With DD-PBE0 on HSE06 geometries, we obtain for the O-S pair (O<sub>C</sub>–S<sub>C</sub>) in 4H-SiC (4H polytype, charge +1, spin 1/2, on the hexagonal site of C and the hexagonal site of C, about C1 symmetry, nucleus: C with 4 Si at 1.88 to 1.89 Å, 4.73 Å from the atom with the most spin) (remark: probably depends on the cell's size; sensitive to the k-mesh; rough, as it's sensitive to the k-mesh) a carbon-13 contact hyperfine coupling of 36.1 MHz and a b(¹³C) (where A∥ = a + 2b) of 0.32 MHz.